{"compound": "MgCdSeTe", "space_group": "#9", "method": "r2SCAN+D3(BJ)-ATM", "hole effective mass (harmonic mean over directions) [m₀]": 0.398}
{"compound": "molybdenum(IV) telluride (MoTe2)", "space_group": "#187", "system": "2D sheet, 1 layer", "method": "EV93", "hole effective mass (harmonic mean over directions) [m₀]": 0.656}
{"compound": "BaCaWO3F4", "space_group": "#9", "method": "PBEsol", "remark": "doubtful", "hole effective mass (harmonic mean over directions) [m₀]": 5.636}
{"compound": "KRhTe2", "space_group": "#160", "method": "r2SCAN", "remark": "doubtful", "hole effective mass (harmonic mean over directions) [m₀]": 0.671}
{"compound": "YLuCl3F3", "space_group": "#42", "method": "PBEsol", "remark": "doubtful", "hole effective mass (harmonic mean over directions) [m₀]": 1.379}
{"compound": "Ba2SrCaSe2S2", "space_group": "#10", "method": "HSE06", "hole effective mass (harmonic mean over directions) [m₀]": 0.499, "Ba2SrCaSe4–Ba2SrCaS4 mixing energy (P2/m endmembers as reference) [meV/atom]": 8.731}
{"compound": "In2GaP2Sb", "space_group": "#44", "method": "r2SCAN", "hole effective mass (harmonic mean over directions) [m₀]": 0.121}
{"compound": "Rb6TeSe5", "space_group": "#157", "method": "vdW-DF2", "hole effective mass (harmonic mean over directions) [m₀]": 1.865}
{"compound": "BaLuAuTe3", "space_group": "#63", "method": "r2SCAN", "hole effective mass (harmonic mean over directions) [m₀]": 0.313, "highest Γ-point phonon frequency of the simulation cell [cm^-1]": 137.6}
{"compound": "Ga5P3As2", "space_group": "#44", "method": "rSCAN", "hole effective mass (harmonic mean over directions) [m₀]": 0.205}
{"compound": "Mg3HfTi2N6", "space_group": "C2/m", "method": "PBEsol", "hole effective mass (harmonic mean over directions) [m₀]": 0.413, "Hill shear modulus [GPa]": 153.2, "VRH-averaged elastic modulus E [GPa]": 367.7, "ν_VRH": 0.201, "v_L (polycrystal) [km/s]": 8.347}
{"compound": "B6P5N", "space_group": "#189", "method": "rev-vdW-DF2", "remark": "doubtful", "hole effective mass (harmonic mean over directions) [m₀]": 0.200}
{"compound": "Ca4PoTe3", "space_group": "#221", "method": "r2SCAN", "hole effective mass (harmonic mean over directions) [m₀]": 0.326, "Hill shear modulus [GPa]": 25.48, "VRH-averaged elastic modulus E [GPa]": 62.72, "CaPo–CaTe mixing energy (Fm-3m endmembers as reference) [meV/atom]": 3.807, "ν_VRH": 0.231, "v_L (polycrystal) [km/s]": 3.934}
{"compound": "Ca4MgTe4S", "space_group": "Immm", "method": "r2SCAN", "hole effective mass (harmonic mean over directions) [m₀]": 0.623, "Hill shear modulus [GPa]": 28.57, "VRH-averaged elastic modulus E [GPa]": 70.52, "ν_VRH": 0.234, "v_L (polycrystal) [km/s]": 4.492, "polycrystalline shear wave velocity [km/s]": 2.647}
{"compound": "Ba2PN3", "space_group": "#2", "method": "r2SCAN+D3(BJ)-ATM+SOC", "remark": "doubtful", "hole effective mass (harmonic mean over directions) [m₀]": 1.730}
{"compound": "NaLi3Mn2Br4Cl4", "space_group": "#6", "method": "SCAN", "hole effective mass (harmonic mean over directions) [m₀]": 2.252, "maximum atom-resolved spin moment [Bohr magnetons]": 4.528}
{"compound": "SrLaAgTe3", "space_group": "P21/m", "method": "WC", "hole effective mass (harmonic mean over directions) [m₀]": 0.432}
{"compound": "Ga3SiCPN2", "space_group": "#6", "method": "GLLB-SC", "hole effective mass (harmonic mean over directions) [m₀]": 0.402}
{"compound": "BeZnS2", "space_group": "I-42d", "method": "r2SCAN", "hole effective mass (harmonic mean over directions) [m₀]": 0.625}
{"compound": "zincblende magnesium selenide", "method": "vdW-DF3-opt1", "hole effective mass (harmonic mean over directions) [m₀]": 0.510}
{"compound": "uranium difluoride dioxide (UO2F2)", "space_group": "#166", "system": "2D sheet, 2 layers", "method": "rVV10", "hole effective mass (harmonic mean over directions) [m₀]": 6.185}
{"compound": "MoW3Os2Te8", "space_group": "#1", "method": "PBEsol+U", "hole effective mass (harmonic mean over directions) [m₀]": 0.530}
{"compound": "Sr2Sn3O8", "space_group": "#12", "method": "r2SCAN+D3(BJ)-ATM", "hole effective mass (harmonic mean over directions) [m₀]": 4.636}
{"compound": "NaAcPb2SeS3", "space_group": "#44", "method": "r2SCAN", "hole effective mass (harmonic mean over directions) [m₀]": 0.463, "NaAcPb2S4–NaAcPb2Se4 mixing energy (I-4m2 endmembers as reference) [meV/atom]": 16.23}